Computed values

[r2SCAN] VRe (space group Pm-3m): reflectance (λ = 450 nm) = 55 %, reflectance (λ = 550 nm) = 55 %, reflectance (λ = 633 nm) = 53 %, reflectance (λ = 650 nm) = 53 %
[r2SCAN] Sc2IrCuIn4 (space group Amm2): reflectance (λ = 450 nm) = 49 %, reflectance (λ = 550 nm) = 48 %, reflectance (λ = 633 nm) = 53 %, reflectance (λ = 650 nm) = 54 %
[r2SCAN] TiVWAl (space group F-43m): reflectance (λ = 450 nm) = 51 %, reflectance (λ = 550 nm) = 51 %, reflectance (λ = 633 nm) = 55 %, reflectance (λ = 650 nm) = 55 %
[r²SCAN+U] Sr3YFe2O9 (space group P-3m1): reflectance (λ = 450 nm) = 22 %, reflectance (λ = 550 nm) = 15 %, reflectance (λ = 633 nm) = 16 %, reflectance (λ = 650 nm) = 17 %